Simulation summary

reaction Mo(N(CH3)2)2* → Mo(CH3NCH2)(N(CH3)2)* + H* on Mo(321) by rev-vdW-DF2 (remark: this method puts whole depositions too far uphill) => ΔE_rxn (species adsorbed separately) -0.90 eV
bare Ru(0001) slab, reaction [C2H3O2]* + HfCl4 → Cl* + [C2H3O2]HfCl3* at a full inhibitor layer of acetic acid (bound by AcOH → C2H3O2* + ½ H2; 7.6 per nm²), less one molecule per cell,, 1.57 nm² cell by optB88-vdW//r2SCAN+rVV10 (remark: not checked against measurements) => energy change of reaction from isolated reactants to adsorbed products -1.57 eV